{"compound": "monoclinic RbScI4O12", "space_group": "C2, monoclinic", "method": "HSE06 hybrid DFT", "mass per unit volume [g/cm³]": 4.290, "mean nearest-neighbor separation [Å]": 1.866, "lattice parameter along the a axis [Å]": 13.22, "unit cell dimension b [Å]": 5.601, "cell parameter along the c axis [Å]": 9.249, "interaxial angle β in the conventional cell [deg]": 110.2}
{"compound": "orthorhombic Mg3LuTe4", "space_group": "Cmmm, orthorhombic", "method": "DFT (PBEsol)", "mass per unit volume [g/cm³]": 5.928, "mean nearest-neighbor separation [Å]": 2.969, "lattice parameter along the a axis [Å]": 8.552, "unit cell dimension b [Å]": 11.96, "cell parameter along the c axis [Å]": 4.153, "average distance from the Lu site to its 6 nearest neighbors [Å]": 3.012}
{"compound": "tetragonal HgSnBi2", "space_group": "P4/mmm, tetragonal", "method": "r2SCAN meta-GGA", "mass per unit volume [g/cm³]": 9.938, "mean nearest-neighbor separation [Å]": 3.296}
{"compound": "rhombohedral Hf3Cr2C2N3", "space_group": "R3m, rhombohedral", "method": "DFT (PBEsol)", "mass per unit volume [g/cm³]": 11.17, "mean nearest-neighbor separation [Å]": 2.150, "lattice parameter along the a axis [Å]": 3.134, "cell parameter along the c axis [Å]": 36.97, "average distance from the Hf site to its 6 nearest neighbors [Å]": 2.244}
{"compound": "trigonal MgBAsO5", "space_group": "P3_121, trigonal", "method": "HSE06 hybrid DFT", "mass per unit volume [g/cm³]": 3.823, "mean nearest-neighbor separation [Å]": 1.616, "lattice parameter along the a axis [Å]": 6.402, "cell parameter along the c axis [Å]": 6.977, "average distance from the Mg site to its 10 nearest neighbors [Å]": 2.530}
{"compound": "trigonal Lu9Al3O2", "space_group": "P-3m1, trigonal", "method": "DFT (PBEsol)", "mass per unit volume [g/cm³]": 9.744, "mean nearest-neighbor separation [Å]": 2.495, "lattice parameter along the a axis [Å]": 6.473, "cell parameter along the c axis [Å]": 7.927, "mean radius of the first coordination shell around the lutetium site [Å]": 2.292}
{"compound": "TlZn2I5", "space_group": "C2", "method": "HSE06 hybrid DFT", "mass per unit volume [g/cm³]": 4.499, "mean nearest-neighbor separation [Å]": 2.691, "lattice parameter along the a axis [Å]": 13.17, "unit cell dimension b [Å]": 6.339, "cell parameter along the c axis [Å]": 8.597, "interaxial angle β in the conventional cell [deg]": 93.90}
{"compound": "rhombohedral CaAlBSnO6", "space_group": "R3, rhombohedral", "method": "DFT (PBEsol)", "mass per unit volume [g/cm³]": 4.119, "mean nearest-neighbor separation [Å]": 1.684, "lattice parameter along the a axis [Å]": 5.046, "cell parameter along the c axis [Å]": 16.05, "average distance from the Ca site to its 6 nearest neighbors [Å]": 2.383}
{"compound": "cubic ordered Mg0.75Cd0.25S", "space_group": "P-43m, cubic", "method": "r2SCAN meta-GGA", "mass per unit volume [g/cm³]": 2.800, "mean nearest-neighbor separation [Å]": 2.461, "lattice parameter along the a axis [Å]": 5.708, "average distance from the Mg site to its 4 nearest neighbors [Å]": 2.449}
{"compound": "trigonal ZrCo2As2", "space_group": "P-3m1, trigonal", "method": "r2SCAN meta-GGA", "mass per unit volume [g/cm³]": 7.633, "mean nearest-neighbor separation [Å]": 2.376, "lattice parameter along the a axis [Å]": 3.835, "cell parameter along the c axis [Å]": 6.130, "average distance from the As site to its 4 nearest neighbors [Å]": 2.283}
{"compound": "tetragonal Nb3MnFe2", "space_group": "P4/mmm, tetragonal", "method": "DFT (PBEsol)", "mass per unit volume [g/cm³]": 8.847, "mean nearest-neighbor separation [Å]": 2.620, "lattice parameter along the a axis [Å]": 3.028, "cell parameter along the c axis [Å]": 9.119, "average distance from the Nb site to its 8 nearest neighbors [Å]": 2.626}
{"compound": "ReNb2WSe8", "space_group": "P-6m2", "method": "r2SCAN+rVV10", "mass per unit volume [g/cm³]": 7.690, "mean nearest-neighbor separation [Å]": 2.560, "lattice parameter along the a axis [Å]": 3.403, "cell parameter along the c axis [Å]": 25.57, "average distance from the Re site to its 6 nearest neighbors [Å]": 2.515}